rev-vdW-DF2//r²SCAN+rVV10 run on AlHMe2 adsorbed on bare monoclinic ZrO2(-111), molecular adsorption, coverage 0.75 nm⁻² (remark: not checked against measurements; counts from the monomer, though the vapour can be largely dimers) finished: adsorption energy, defined as E(adsorbate/surface) − E(surface) − E(free adsorbate) = -2.33 eV
DD-PBE0 on HSE06 geometries run on hafnium zirconate (Pc), complex formed by a Sr-for-Hf substitution and a Ta-for-Hf substitution, polar orthorhombic phase, Hf and Zr in alternate (001) planes, charge 0, spin 1/2, about C1 symmetry, nucleus: O with 1 Hf at 2.08 Å, 1 O at 2.08 Å, 1 Zr at 2.10 Å and 1 Sr at 2.33 Å, with the most spin (remark: this charge is never the stable one) finished: ¹⁷O Fermi contact term = -51.0 MHz, ¹⁷O anisotropic HFCC A_aniso (A∥ = A_iso + 2A_aniso) = -94.5 MHz, ¹⁷O nuclear quadrupole coupling e²Qq/h = -9.73 MHz, local spin population from Voronoi analysis = 0.584 electrons
HSE06 + one-dimensional multiphonon theory run on wurtzite AlN (P63mc), interstitial O, net spin 1 μB at charge +1 and 0 μB at charge 0 (remark: the same atoms are lower as another defect; from an extrapolated curve; such values missed their lab check badly, and real capture can be far faster) finished: direct MPE hole capture cross section at 300 K (initial charge 0) = 5.3e-16 cm², direct MPE hole capture cross section at 150 K (initial charge 0) = 7.1e-16 cm², direct MPE hole capture cross section at 450 K (initial charge 0) = 4.5e-16 cm², nonradiative hole capture coefficient at 300 K, direct multiphonon emission, for a centre initially in charge state 0 = 4.9e-09 cm³/s, apparent activation energy Eσ for hole capture at charge 0, from the cross-section near 300 K = -0.01 eV
DFT-r2SCAN run on ferroelectric orthorhombic hafnium dioxide, W-for-Hf substitution, total spin moment of 3 μB in the -1 charge state and 2 μB in the -2 charge state (remark: one charge is never the lowest (negative U)) finished: configuration coordinate displacement ΔQ for the -1/-2 transition = 5.15 amu^½ Å, maximum atomic displacement between charge states -1 and -2 = 0.37 Å